Calculated properties

Crystal & System & Theory & Remark & Result \\
\hline
bare Cu(111) surface & reaction [C4H9S]* + AlMe2(OiPr) → Me* + [C4H9S]AlMe(OiPr) (AlMe2(OiPr) = isopropoxodimethylaluminium) at a full inhibitor layer of butanethiol (bound by BuSH → C4H9S* + ½ H2; 6.1 per nm²), less one molecule per cell,, surface cell area 1.48 nm² & optB88-vdW//r²SCAN+rVV10 & not checked against measurements; an unconfirmed saddle & energy of the transition state with respect to the separated reactants 0.04 eV; activation energy Ea referenced to the adsorbed state 0.99 eV \\
Si22C22O33H66 model of organosilicate glass (SiCOH) with a methyl-to-silicon ratio of 1 & reaction Si-CH3 + NH3 → Si-NH2 + CH4 of one molecule with one Si-CH3 bond, single site chosen for a low-energy transition state: bond length 1.84 Å, Si under attack with 3 O and 1 C neighbors, departing C with 3 H and 1 Si neighbors and angles to the bond of 111°, 111° and 112° & PBE0-D3(BJ) on r²SCAN+rVV10 geometries & barely checked against measurements; the glass is a bond-switching model; probably about 0.2 eV too low, to judge by coupled cluster on molecules & transition-state energy relative to the gas-phase molecule and pristine glass 1.73 eV; ΔE‡ relative to the molecule's lowest minimum beside the bond 1.99 eV \\
non-crystalline Si3N4 with 4.3 surface NH2 and 4.3 surface NH per square nanometer & reaction N-H* + Ru(EtCp)2 → N-Ru(EtCp)* + EtCpH (Ru(EtCp)2 = bis(ethylcyclopentadienyl)ruthenium) at a full inhibitor layer of pivalic acid (bound by tBuCOOH + NH2* → C5H9O2* + NH3; 3.4 per nm²), surface cell area 1.16 nm² & r²SCAN+rVV10 & not checked against measurements; a structure isn't fully relaxed; from a constrained structure, not a true saddle; its edge-sharing tetrahedra may be unusually reactive; one patch of a glass that a learned potential made; the slab has a lower form & energy of the transition state with respect to the separated reactants 9.22 eV; activation energy Ea referenced to the adsorbed state 9.86 eV; change in transition-state energy on inhibition, inhibited minus uninhibited, most favourable site on each surface 7.61 eV \\
amorphous SiO2 with 4.1 OH per nm² & reaction O-[C6H15Si]* + Hf(NMe2)4 → O-Hf(NMe2)3* + [C6H15Si]NMe2 (Hf(NMe2)4 = tetrakis(dimethylamido)hafnium) at a full inhibitor layer of butyl(dimethylamino)dimethylsilane (bound by SiMe2(nBu)(NMe2) + H* → SiC6H15* + C2H7N; 2.1 per nm²), 1.45 nm² cell & optB88-vdW//r²SCAN+rVV10 & not checked against measurements; from a constrained structure, not a true saddle; one patch of a glass that a learned potential made; the slab has a lower form; the true top may be higher & energy of the transition state with respect to the separated reactants 0.82 eV; activation energy Ea referenced to the adsorbed state 1.99 eV \\
amorphous phase of Hf2Si2O5N2 & reaction Hf-N + NH3 → Hf-NH2 + H-N of one molecule with one Hf-N bond, at one 2.01 Å bond picked for a low transition state and for a low product, with the attacked Hf bonded to 4 O and 2 N, and the leaving N to 2 Si and 1 Hf at angles of 121° and 138° to the bond & rev-vdW-DF2 on r²SCAN+rVV10 geometries & barely checked against measurements; a learned potential made the glass; other bonds change too; probably about 0.2 eV too low, to judge by coupled cluster on molecules; the search is unsure in glasses with a metal; the attacked bond doesn't fully break; a higher saddle may lie on the way & transition-state energy relative to the gas-phase molecule and pristine glass -0.10 eV \\
amorphous Al2O3 with 7.2 OH per nm² & reaction [C5H7O2]* + MoOF4 → F* + [C5H7O2]MoOF3* at a full inhibitor layer of acetylacetone (enol) (bound by Hacac + OH* → C5H7O2* + H2O; 3.6 per nm²), less one molecule per cell,, 1.11 nm² cell & HSE06-D3(BJ)//r²SCAN+rVV10 & not checked against measurements; one patch of a glass that a learned potential made; the slab has a lower form & energy of the transition state with respect to the separated reactants 0.80 eV; activation energy Ea referenced to the adsorbed state 1.96 eV; E(adsorbed products) − E(separated reactants) 0.02 eV \\
bare W(110) surface & reaction [C2H3O2]* + Hf(OtBu)4 → OtBu* + [C2H3O2]Hf(OtBu)3* (Hf(OtBu)4 = tetrakis(tert-butoxo)hafnium) at a full inhibitor layer of acetic acid (bound by AcOH → C2H3O2* + ½ H2; 7.4 per nm²), less one molecule per cell,, surface cell area 1.48 nm² & r²SCAN+rVV10 & not checked against measurements; from a constrained structure, not a true saddle & energy of the transition state with respect to the separated reactants 5.98 eV; activation energy Ea referenced to the adsorbed state 6.63 eV \\
a-HfO2 (6.7 OH/nm²) & reaction HfCl4 → HfCl3* + Cl* at a full inhibitor layer of 3-hexyne (bound by hexyne + H* → C6H11*; 2.5 per nm²), surface cell area 1.19 nm² & ωB97M-V//r²SCAN+rVV10 & not checked against measurements; a lower path may exist; includes a rearrangement of the surface; one patch of a glass that a learned potential made; the top may be a constrained point on the way into the layer & energy of the transition state with respect to the separated reactants -0.10 eV; change in transition-state energy on inhibition, inhibited minus uninhibited, most favourable site on each surface 2.44 eV \\
TiN(100) (clean surface) & reaction [C2H5O]* + Hf(NMe2)4 → NMe2* + [C2H5O]Hf(NMe2)3 (Hf(NMe2)4 = tetrakis(dimethylamido)hafnium) at a full inhibitor layer of ethanol (bound by EtOH → C2H5O* + ½ H2; 6.7 per nm²), less one molecule per cell,, surface cell area 1.78 nm² & optB88-vdW//r²SCAN+rVV10 & not checked against measurements & energy of the transition state with respect to the separated reactants 1.81 eV; activation energy Ea referenced to the adsorbed state 2.71 eV \\
adsorbate-free Si(001)-(2×1) & reaction PH3(g) → PH2* + H* (dissociative adsorption; PH2 goes to the Si atom and H to the Sb atom) at the two atoms of one dimer (bare Si and bare Sb), 2.36 nm² supercell & HSE06-D3(BJ)//r²SCAN+rVV10 & r2SCAN+rVV10 missed its lab check on barriers; its electronic state is in doubt & ETS − E(separated reactants) 0.20 eV; ΔE‡_rev 0.91 eV \\
a-TiO2 (4.1 OH/nm²) & reaction O-H* + MoCl5 → O-MoCl4* + HCl at a full inhibitor layer of trimethoxy(propyl)silane (bound by Si(nPr)(OMe)3 + H* → SiC5H13O2* + CH4O; 2.0 per nm²), less one molecule per cell,, surface cell area 1.46 nm² & HSE06-D3(BJ)//r²SCAN+rVV10 & not checked against measurements; one patch of a glass that a learned potential made & energy of the transition state with respect to the separated reactants -0.51 eV; activation energy Ea referenced to the adsorbed state 1.08 eV; change in transition-state energy on inhibition, inhibited minus uninhibited, most favourable site on each surface 0.61 eV; E(adsorbed products) − E(separated reactants) -1.50 eV; ΔE_rxn (separated reactants → separated products) -1.10 eV \\
bare Ru(0001) surface & reaction [C5H14NSi]* + HfCl4 → Cl* + [C5H14NSi]HfCl3* at a full inhibitor layer of (dimethylamino)trimethylsilane (bound by SiMe3(NMe2) → SiC5H14N* + ½ H2; 1.9 per nm²), surface cell area 1.57 nm² & r²SCAN+rVV10 & not checked against measurements & energy of the transition state with respect to the separated reactants 0.63 eV; activation energy Ea referenced to the adsorbed state 1.07 eV; E(adsorbed products) − E(separated reactants) 0.03 eV \\
bare Mo(110) surface & reaction MoO2Cl2 → MoOCl2* + O* at a full inhibitor layer of 1-hexyne (bound by BuCCH → C6H9* + ½ H2; 5.9 per nm²), surface cell area 1.54 nm² & optB88-vdW//r²SCAN+rVV10 & not checked against measurements; from a constrained structure, not a true saddle; the inhibitors move aside, over an unknown barrier; the top may be a constrained point on the way into the layer & energy of the transition state with respect to the separated reactants 2.14 eV; change in transition-state energy on inhibition, inhibited minus uninhibited, most favourable site on each surface 6.77 eV \\
bare C54-TiSi2(001) & reaction HfCp2Cl2 → Hf(C5H5)Cl2* + C5H5* (with further changes of bonds; HfCp2Cl2 = dichlorobis(cyclopentadienyl)hafnium), 1.57 nm² cell & RPBE//r²SCAN+rVV10 & r2SCAN+rVV10 missed its lab check on barriers; a higher saddle may lie on the way; other bonds change too; the saddle may be that of another motion; the slab has a lower form & energy of the transition state with respect to the separated reactants -0.16 eV; highest barrier measured from an on-path minimum 0.04 eV \\
a-Ta2O5 (4.7 OH/nm²) & reaction O-H* + Hf(MeCp)2Me(OMe) → O-Hf(MeCp)2Me* + MeOH (Hf(MeCp)2Me(OMe) = methoxo(methyl)bis(methylcyclopentadienyl)hafnium), surface cell area 1.27 nm² & r²SCAN+rVV10 & this method missed its lab check on barriers; one patch of a glass that a learned potential made; the slab has a lower form & energy of the transition state with respect to the separated reactants -1.19 eV \\
organosilicate glass (SiCOH) with two methyl groups to three Si (modelled as Si27C18O45H54) & reaction Si-O + NH3 → Si-NH2 + H-O of one molecule with one Si-O bond, at one 1.61 Å bond picked as typical, with the attacked Si bonded to 4 O, and the leaving O to 2 Si at an angle of 139° to the bond & rev-vdW-DF2 on r²SCAN+rVV10 geometries & barely checked against measurements; the glass is a bond-switching model; probably about 0.2 eV too low, to judge by coupled cluster on molecules & transition-state energy relative to the gas-phase molecule and pristine glass 1.59 eV; ΔE‡ relative to the molecule's lowest minimum beside the bond 1.75 eV \\
amorphous hydrogenated silicon carbide (a-SiC:H) containing 42 at.% hydrogen (Si40C44H60 model) & reaction Si-CH3 + H2O → Si-OH + CH4 of one molecule with one Si-CH3 bond, attack at Si in 4-fold C coordination, breaking a typical 1.88 Å bond to C, which has 3 H and 1 Si nearest neighbors and bond angles of 106°, 108° and 120° with that bond & PBE0-D3(BJ) on r²SCAN+rVV10 geometries & barely checked against measurements; the glass is a bond-switching model; probably about 0.2 eV too low, to judge by coupled cluster on molecules & transition-state energy relative to the gas-phase molecule and pristine glass 2.30 eV; ΔE‡ relative to the molecule's lowest minimum beside the bond 2.51 eV \\
hydroxylated monoclinic ZrO2(-111), with 4.5 bridging OH per nm² & reaction butanal → butanal* (bound by its C and its O), 1.33 nm² cell & rev-vdW-DF2//r²SCAN+rVV10 & r2SCAN+rVV10 missed its lab check on barriers & energy of the transition state with respect to the separated reactants -0.98 eV \\
borophosphosilicate glass with three B and two P to 14 Si (modelled as Si28B6P4O75) & reaction P=O + NH3 → P(NH2)-OH of one molecule with one P=O bond, lowest found in a search over such bonds & r²SCAN+rVV10 & barely checked against measurements; the glass is a bond-switching model; probably about 0.2 eV too low, to judge by coupled cluster on molecules & transition-state energy relative to the gas-phase molecule and pristine glass 0.92 eV \\
native-oxide model for ruthenium consisting of a disordered RuO2 layer on Ru(0001) with 3.8 OH per square nanometre & reaction O-H* + HfCl4 → O-HfCl3* + HCl at a full inhibitor layer of acetylacetone (enol) (bound by Hacac + OH* → C5H7O2* + H2O; 2.5 per nm²), less one molecule per cell,, surface cell area 1.57 nm² & rev-vdW-DF2//r²SCAN+rVV10 & not checked against measurements; an unconfirmed saddle; its electronic state is in doubt; one patch of a glass that a learned potential made & energy of the transition state with respect to the separated reactants -1.53 eV; activation energy Ea referenced to the adsorbed state 0.14 eV; change in transition-state energy on inhibition, inhibited minus uninhibited, most favourable site on each surface -0.87 eV \\